Calculated properties

Crystal, Space group, Case, Functional, Remark, Result
tetragonal AlGa2Sb3, I-4m2, -, r²SCAN+rVV10, -, "single-axis rms displacement u_rms (Ga, 298 K) 0.110 Å; single-axis rms displacement u_rms (Al, 298 K) 0.109 Å; single-axis rms displacement u_rms (Sb, 298 K) 0.102 Å"
monoclinic Au3Ag4Pt2, C2/m, -, r²SCAN, -, main component Vzz of the EFG tensor at Pt 4.23 ×10²¹ V/m²; platinum electric field gradient (EFG) asymmetry parameter 0.05
orthorhombic lithium ozonide, Imm2, -, r²SCAN, -, "single-axis rms displacement u_rms (Li, 298 K) 0.143 Å; single-axis rms displacement u_rms (O, 298 K) 0.121 Å"
non-crystalline Al25Hf12.5O62.5, -, "Cu incorporated on the Al site, mean over sites", r²SCAN, the same calculation in HSE06 failed its lab check; a learned potential made the glass, ε(0/+) − Ev 0.14 eV; ε(-/0) − Ev 1.03 eV; ε(2-/-) − Ev 3.00 eV; ε(-/+) − Ev 0.58 eV
YCo9Al2, P4/mbm, -, r²SCAN + spin-orbit coupling, -, anisotropy constant K 0.24 MJ/m³; MAE 0.025 meV per magnetic atom; μ₀H_a 0.55 T; magnetic hardness parameter 0.50; theoretical maximum energy product 235 kJ/m³
tetragonal lead titanate (100) on top of cubic carbon(100), -, -, r²SCAN+rVV10 with HSE06 band edges, -, valence band step from C to PbTiO3 -0.99 eV; conduction band step from C to PbTiO3 -3.45 eV
C12H10Br4Hg2N4, P-1, holes, HSE06 + spin-orbit coupling, -, thermopower S with 1e+18 carriers/cm³ at 900 K 784 uV/K; thermopower S with 1e+19 carriers/cm³ at 900 K 585 uV/K; thermopower S with 1e+20 carriers/cm³ at 900 K 387 uV/K; thermopower S with 1e+21 carriers/cm³ at 900 K 190 uV/K
hexagonal Zn2Rb2AsP, P-6m2, "Al incorporated on the Zn sublattice, site 1f at 2/3 1/3 0.5", HSE06, -, ε(0/+) − Ev 1.03 eV; Ec − ε(0/+) 0.15 eV